DFT results

HgZn2Rb3Cs3Te3 (Imm2); PBEsol; formation energy: -0.6 eV/atom
LaPtIn3 (I4mm), +2% biaxial strain in the (001) plane; HSE06; density of states within about 0.2 eV of the Fermi level: 0.379 states/eV per atom; energy relative to the unstrained cell: 4.110 meV/atom; mean in-plane stress, positive in tension: 1.255 GPa
PtNiY2C (P4/mmm); HSE06; volume: 18 Å³/atom
Bi3Ga4Sb (P-43m); PET-MAD-S 1.6 (machine-learned potential); volume: 31 Å³/atom
VBi2O5 (Cmc21); LDA; density of states within about 0.4 eV of the Fermi level: 0.340 states/eV per atom; spin polarisation near the Fermi level: 19.68 %; largest spin moment on one atom: 0.395 μB
SnPbSSe (P2/m), uniaxially strained by -0.5% along [100]; PET-OMat-S (machine-learned potential) (remark: without LO-TO splitting); highest zone-center phonon frequency: 195 cm-1
lead selenide (PbSe) (P21/m), at a pressure of 1.5 GPa; r2SCAN (remark: without LO-TO splitting); highest zone-center phonon frequency: 166 cm-1
Sr4N2ClI (R-3m); PBEsol (remark: doubtful); hole mass (harmonic mean over directions): 2.346 m_e
ZnCu2SiSe2Te2 (C2); PET-OMat-S (machine-learned potential); volume: 24 Å³/atom
HgCd5Se4Te2 (P3m1); PBEsol; volume: 30 Å³/atom
potassium hexafluorotantalate (KTaF6) (Fm-3m); r2SCAN (remark: doubtful); mean electron effective mass: 8.00 m_e
NbIn3Te2 (I4/mmm), fixed In3SbTe2 cell; MACE-MPA-0 (machine-learned potential) (remark: without LO-TO splitting); highest zone-center phonon frequency: 168 cm-1
Al6GaAs7 (R3m); LDA; formation energy: -0.5 eV/atom
Zn5Cd2STe6 (R3m); PBEsol (remark: doubtful: the gap is so narrow that the bands may be inverted); mean electron effective mass: 0.08 m_e
TiV3 (Cmcm); r2SCAN; volume: 14 Å³/atom
AlNbO4 (I-4m2), -2% biaxial strain in the (001) plane; M08-HX; calculated band gap: 6.2 eV
CaSr2Sb2 (Cmc21); HSE06; calculated smallest direct gap: 1.873 eV
GaMg7 (Fm-3m); PBEsol; formation energy: 0.0 eV/atom
Ir2Mn (Cmmm), uniaxially strained by +1.2% along [010]; PBEsol; volume: 13 Å³/atom
Al5In2Sb7 (I-4m2); PET-OMat-S+D3(BJ) (machine-learned potential) (remark: without LO-TO splitting); highest zone-center phonon frequency: 334 cm-1
Pb3CdTe4 (Pmm2); SCAN; volume: 33 Å³/atom
Cd2MgTe3 (P3m1); HSE06; calculated band gap: 1.9 eV
NbTaHf2C4 (I4/mmm); PBEsol; density of states within about 0.2 eV of the Fermi level: 0.289 states/eV per atom; shear modulus (Hill average): 211.6 GPa; Young's modulus (Hill average): 510.9 GPa; elastic constant C11: 640.2 GPa; elastic constant C12: 111.8 GPa; elastic constant C13: 118.3 GPa
Hf3MgN (Pm-3m); PBEsol; lowest optical phonon at the zone centre (negative if imaginary): 131.2 cm⁻¹